Computed values

According to r2SCAN meta-GGA, TiHfCN (space group P4/mmm) (uniaxially strained by -0.8% along [001]) has a near-Fermi-level density of states (DOS, window half-width ≈ 0.2 eV) of 0.293 states/eV per atom, an average v$_{F}$ of 6.739 10⁵ m/s, a ΔE vs. the undeformed cell of 1.241 meV atom⁻¹ and a uniaxial stress σ (positive in tension) of -4.726 GPa. According to PBEsol+D3(BJ), SbGa$_{2}$P$_{3}$ (space group Imm2) (at 8 GPa) has a near-Fermi-level density of states (DOS, window half-width ≈ 0.2 eV) of 0.372 states/eV per atom. At the revPBE level, MnFe$_{2}$ (space group Cmmm) ((001) in-plane biaxial strain of +1.5%) shows a near-Fermi-level density of states (DOS, window half-width ≈ 0.2 eV) of 1.088 states/eV per atom, a spin polarisation in the vicinity of the Fermi level of 53.80 % and a highest spin moment of any atom of 2.368 μ_B. According to DFT-LDA, rock salt silver fluoride (space group Fm$\bar{3}$m) ((110) in-plane biaxial strain of -0.5%) (remark: doubtful) has a near-Fermi-level density of states (DOS, window half-width ≈ 0.2 eV) of 0.268 states/eV per atom. According to DFT (PBE), Ti$_{2}$GaAl (space group Cmmm) ((100) in-plane biaxial strain of -0.75%) has a near-Fermi-level density of states (DOS, window half-width ≈ 0.2 eV) of 0.824 states/eV per atom, an average v$_{F}$ of 3.291 10⁵ m/s, a ΔE vs. the undeformed cell of 1.343 meV atom⁻¹ and an average in-plane stress (tensile positive) of -1.668 GPa. According to r2SCAN meta-GGA, gallium-II (space group I$\bar{4}$3d) (under uniaxial strain of +1.6% in the [111] direction, other dimensions fixed) has a near-Fermi-level density of states (DOS, window half-width ≈ 0.2 eV) of 0.382 states/eV per atom, a ΔE vs. the undeformed cell of 0.623 meV atom⁻¹ and a uniaxial stress σ (positive in tension) of 1.333 GPa. According to DFT (PBE), MnS (space group P63/mmc) (-2.4% uniaxial strain along [11-20]) (remark: doubtful) has a near-Fermi-level density of states (DOS, window half-width ≈ 0.2 eV) of 0.109 states/eV per atom. According to DFT (PBE), FeNiB$_{2}$ (space group Amm2) has a near-Fermi-level density of states (DOS, window half-width ≈ 0.2 eV) of 0.389 states/eV per atom, an average v$_{F}$ of 3.426 10⁵ m/s, a spin polarisation in the vicinity of the Fermi level of 9.53 % and a highest spin moment of any atom of 1.192 μ_B. According to PBE+rVV10L, PdPt$_{3}$SiGe$_{3}$ (space group Pm) (biaxially strained by +1.6% in the (010) plane, cell otherwise fixed) has a near-Fermi-level density of states (DOS, window half-width ≈ 0.2 eV) of 0.264 states/eV per atom. According to DFT (PBEsol), Li$_{2}$TaSe$_{2}$ (space group P$\bar{4}$m2) has a near-Fermi-level density of states (DOS, window half-width ≈ 0.2 eV) of 0.809 states/eV per atom. According to DFT (PBE), hexagonal tungsten mononitride (space group P$\bar{6}$m2) ((0001) in-plane biaxial strain of +1%) has a near-Fermi-level density of states (DOS, window half-width ≈ 0.2 eV) of 0.530 states/eV per atom, an average v$_{F}$ of 6.843 10⁵ m/s and an average in-plane stress (tensile positive) of 5.875 GPa. At the DFT-LDA level, ZrWMo$_{2}$N$_{4}$ (space group P2/m) shows a near-Fermi-level density of states (DOS, window half-width ≈ 0.2 eV) of 0.455 states/eV per atom. At the DFT (PBE) level, NbAs (space group Fm-3m) shows a near-Fermi-level density of states (DOS, window half-width ≈ 0.2 eV) of 0.926 states/eV per atom, an average v$_{F}$ of 5.190 10⁵ m/s and a relative energy vs. the I41md polymorph of 445.0 meV atom⁻¹. According to DFT (PBE), a sheet of NbMoSe4 has a near-Fermi-level density of states (DOS, window half-width ≈ 0.2 eV) of 0.629 states/eV per atom. According to DFT (PBE), L12 Pt$_{3}$Ni (space group Pm$\bar{3}$m) has a near-Fermi-level density of states (DOS, window half-width ≈ 0.2 eV) of 1.675 states/eV per atom, a spin polarisation in the vicinity of the Fermi level of -44.61 %, a Hill-averaged shear modulus G$_{H}$ of 86.66 GPa, an isotropic Young's modulus in the Voigt–Reuss–Hill (VRH) scheme of 233.2 GPa, a single-crystal elastic constant C11 of 326.4 GPa and a single-crystal elastic constant C12 of 213.5 GPa. At the optB88-vdW level, PdNiSi$_{2}$ (space group P2$_{1}$) (under uniaxial strain of -2.25% in the [001] direction, other dimensions fixed) shows a near-Fermi-level density of states (DOS, window half-width ≈ 0.2 eV) of 0.304 states/eV per atom. According to optB88-vdW, Ti3SSe5 (space group P3m1) has a near-Fermi-level density of states (DOS, window half-width ≈ 0.2 eV) of 0.256 states/eV per atom, a Hill-averaged shear modulus G$_{H}$ of 23.24 GPa, an isotropic Young's modulus in the Voigt–Reuss–Hill (VRH) scheme of 57.55 GPa, a single-crystal elastic constant C11 of 115.4 GPa, a single-crystal elastic constant C12 of 27.59 GPa and a single-crystal elastic constant C13 of 14.43 GPa. According to SCAN, copper monotelluride (space group F$\bar{4}$3m) has a near-Fermi-level density of states (DOS, window half-width ≈ 0.2 eV) of 0.719 states/eV per atom and an average v$_{F}$ of 6.455 10⁵ m/s. According to DFT (PBE), SrCoSO (space group Cmcm) (fixed BaCoSO cell) (remark: doubtful) has a near-Fermi-level density of states (DOS, window half-width ≈ 0.2 eV) of 0.414 states/eV per atom. At the AM05 level, Hf$_{2}$V (space group P$\bar{3}$m1) (at 1 GPa) shows a near-Fermi-level density of states (DOS, window half-width ≈ 0.2 eV) of 1.044 states/eV per atom. At the r2SCAN meta-GGA level, Ni$_{3}$Ag$_{3}$Sn$_{2}$ (space group Pm) shows a near-Fermi-level density of states (DOS, window half-width ≈ 0.2 eV) of 0.445 states/eV per atom. At the r2SCAN meta-GGA level, Ti$_{2}$NbVN$_{4}$ (space group C2/m) ((100) in-plane biaxial strain of +1.6%) shows a near-Fermi-level density of states (DOS, window half-width ≈ 0.2 eV) of 0.449 states/eV per atom, a ΔE vs. the undeformed cell of 7.281 meV atom⁻¹ and an average in-plane stress (tensile positive) of 7.739 GPa. At the DFT (PBE) level, a sheet of TiMo2Se6 shows a near-Fermi-level density of states (DOS, window half-width ≈ 0.2 eV) of 0.292 states/eV per atom. At the DFT (PBEsol) level, YBi2 (space group Cmcm) (remark: doubtful) shows a near-Fermi-level density of states (DOS, window half-width ≈ 0.2 eV) of 0.526 states/eV per atom. According to DFT-LDA, indium monotelluride (space group F$\bar{4}$3m) has a near-Fermi-level density of states (DOS, window half-width ≈ 0.2 eV) of 0.803 states/eV per atom, an average v$_{F}$ of 4.187 10⁵ m/s and a relative energy vs. the I4/mcm polymorph of 263.5 meV atom⁻¹. According to DFT (PBE), Ta$_{2}$Si$_{3}$C$_{2}$Ge$_{3}$ (space group R3m) has a near-Fermi-level density of states (DOS, window half-width ≈ 0.2 eV) of 0.508 states/eV per atom. At the DFT (PBE) level, TaW$_{2}$Mo (space group F$\bar{4}$3m) shows a near-Fermi-level density of states (DOS, window half-width ≈ 0.2 eV) of 0.411 states/eV per atom and an average v$_{F}$ of 7.846 10⁵ m/s. According to DFT (PBEsol), PtNi$_{3}$Si$_{4}$ (space group Pm) (at 7.5 GPa) has a near-Fermi-level density of states (DOS, window half-width ≈ 0.2 eV) of 0.278 states/eV per atom. According to DFT (PBE), ZrHf$_{3}$Si$_{4}$ (space group Pm) (fixed ZrTi$_{3}$Si$_{4}$ cell) has a near-Fermi-level density of states (DOS, window half-width ≈ 0.2 eV) of 0.222 states/eV per atom. At the r2SCAN meta-GGA level, Ta$_{3}$W$_{2}$C$_{5}$ (space group R$\bar{3}$m) ((0001) in-plane biaxial strain of +3%) shows a near-Fermi-level density of states (DOS, window half-width ≈ 0.2 eV) of 0.391 states/eV per atom, a ΔE vs. the undeformed cell of 37.77 meV atom⁻¹ and an average in-plane stress (tensile positive) of 17.70 GPa. According to DFT (PBE), NiZn (space group R$\bar{3}$m) has a near-Fermi-level density of states (DOS, window half-width ≈ 0.2 eV) of 0.701 states/eV per atom. At the r2SCAN meta-GGA level, TaNbCN (space group Pmm2) (+3% uniaxial strain along [010]) shows a near-Fermi-level density of states (DOS, window half-width ≈ 0.2 eV) of 0.538 states/eV per atom, an average v$_{F}$ of 3.668 10⁵ m/s, a ΔE vs. the undeformed cell of 14.45 meV atom⁻¹ and a uniaxial stress σ (positive in tension) of 13.34 GPa.